Computed values

According to r2SCAN, from the optical spectrum, ThGa₂C₂ in No. 164 has a free-carrier plasma energy of 3.25 eV. At the DFT-r2SCAN level, CaZrMoH₆ in No. 216 (non-spin-polarized) shows an E_f of -0.40 eV per atom. At the r2SCAN+rVV10 level, ZnTe in P-3m1 shows an E_f of -0.43 eV per atom. Measurements on ZnTe (F-43m) find a formation enthalpy of -30 kcal/mol, or -0.65 eV/atom (298 K). According to DFT-HSE06, HgIF in No. 36 has a theoretical Eg^dir of 2.93 eV. At the DFT-HSE06 level, NaScTi2O6 in Pmc21 (remark: without LO-TO splitting) shows a maximum zone-center phonon frequency (no LO-TO splitting) of 838 1/cm. At the DFT-r2SCAN level, Tm₂NiPd₃In₂ in No. 224 shows an αV/3 at room temperature (r2SCAN, full QHA) of 17.5 ×10⁻⁶ K⁻¹ and a fraction of the positive contribution to thermal expansion canceled by modes with negative Grüneisen parameters at room temperature (r2SCAN) of 0.0 %. At the DFT-HSE06 level, CaCdO2 in I41/amd shows a magnetic moment of 0.00 μ_B/atom. At the DFT-r2SCAN level, CaZnSi in No. 109 shows a magnetic moment of 0.00 μ_B/atom. At the phonons at Γ and the response to a field (r2SCAN+rVV10) level, ordered Hg₀.₂₅Zn₀.₇₅Te in No. 121 (temperature: 300, bands: hse06, carriers: electrons, doping: 19) shows a low-frequency dielectric constant used as input to AMSET of 12.5 and an effective polar phonon energy of 17 meV. According to r2SCAN+rVV10, CuZnSn₃P₅ in No. 5 has a mass density of 4.75 g/cm3, a ΔE vs. competing phases of 5 meV atom⁻¹ and a cohesive energy of the solid of 3.57 eV per atom. According to DFT-r2SCAN, ThBeB in No. 187 has an E_f of -0.22 eV per atom. According to r2SCAN+rVV10, Rb₂PtSe₂ in No. 71 (remark: without LO-TO splitting) has a maximum zone-center phonon frequency (no LO-TO splitting) of 215 1/cm. According to r2SCAN+rVV10, HgIn₂SiTe₄ in No. 121 has an E_f of -0.16 eV per atom. According to the Bethe-Salpeter equation (on r2SCAN's bands, from G0W0's gap), h-boron nitride (gap: G0W0) has a theoretical first bright exciton energy (based on the G0W0 gap) of 5.92 eV. According to PBEsol, quasi-harmonic to first order, ErMgZn₂ in No. 225 has a mean linear thermal expansivity at room temperature calculated with the PBEsol functional of 15.6 ×10⁻⁶ K⁻¹, a PBEsol mean coefficient of linear thermal expansion (CLTE) between 300 and 1000 K of 16.2 ×10⁻⁶ K⁻¹, a Grüneisen γ (PBEsol, 300 K) of 1.48 and a thermal pressure coefficient αK_T at room temperature (PBEsol) of 3.17 MPa/K. At the DFT-HSE06 level, Ba₃SnO in No. 176 shows a magnetic moment of 0.00 μ_B/atom. According to the Bethe-Salpeter equation (on r2SCAN's bands), CuNbCl₆ in No. 1 has a BSE binding energy of the lowest singlet exciton of 0.498 eV, an energy separation from S1 to the first bright excitonic state of 0.000 meV, a total oscillator strength of the first bright excitonic transition of 0.78 per nm³ and an E(S1) − E(T1) of 113.4 meV. At the DFT-HSE06 level, Li₂PbTeO₆ in No. 146 shows a theoretical energy gap of 2.48 eV. According to r2SCAN+rVV10, Cs₂BeGeSe₄ in No. 70 has a ΔE vs. competing phases of 7 meV atom⁻¹. At the r2SCAN+rVV10 level, CaIn2Te4 in Cccm shows an atomic volume of 33.9 Å3/atom. At the DFT-HSE06 level, CuBO2 in I-42d shows a magnetic moment of 0.00 μ_B/atom. According to r2SCAN, harmonic, γ-magnesium silver antimonide (element: Ag, at: X) has a lowest zone-center optical phonon frequency from r2SCAN (imaginary modes shown as negative) of 86 1/cm, a maximum Γ-point phonon frequency ω_max (r²SCAN, no non-analytic term correction) of 204 1/cm, a r2SCAN minimum phonon frequency ω_min over cell-doubling modes (< 0 if imaginary) of -6 1/cm, an upper limit of the r2SCAN phonon spectrum of 235 1/cm and a lowest phonon frequency at the X point (r2SCAN, imaginary frequencies shown as negative) of -6 1/cm. According to r2SCAN+rVV10, from the Fermi surface, Nb₉Pd in No. 65 has a ⟨ωp⟩ of 6.32 eV. According to r2SCAN+rVV10, MgInN in P4/nmm has an E_f of -0.53 eV per atom. According to PBEsol, at 300 K with vibrations, LaOsSi₃ in No. 107 has a V(300 K) from PBEsol including phonons of 18.10 Å3/atom. According to PBE+U, Li₂CoF₄ in No. 12 has a max. atomic moment of 2.62 Bohr magnetons, a spontaneous magnetization of 0.00 T and a FM stabilisation energy against the most favourable competing order of -1 meV per magnetic atom. According to DFT-PBEsol, LuPaTc2 in Fm-3m has a mass density of 13.33 g/cm3 and a density of states at the Fermi level of 0.79 per eV per atom. According to r2SCAN+U, Fe₄O₅ in No. 63 (remark: the magnetic order is undecided) has a max. atomic moment of 3.89 Bohr magnetons and a spontaneous magnetization of 0.00 T. According to DFT-HSE06, AlTaO4 in C2/m has a theoretical energy gap of 5.78 eV. According to r2SCAN+rVV10, CsZrSCl₇ in No. 1 has a mass density of 2.82 g/cm3, a ΔE vs. competing phases of 65 meV atom⁻¹ and a cohesive energy of the solid of 3.56 eV per atom. According to DFT-r2SCAN, LiLa₄Y in No. 194 has a mass density of 5.07 g/cm3, a cohesive energy of the solid of 3.53 eV per atom and a density of states at the Fermi level of 0.769 per eV per atom. According to DFT-r2SCAN, Zr₂Tc₃Co in No. 166 (non-spin-polarized) has an atomic volume of 16.1 Å3/atom.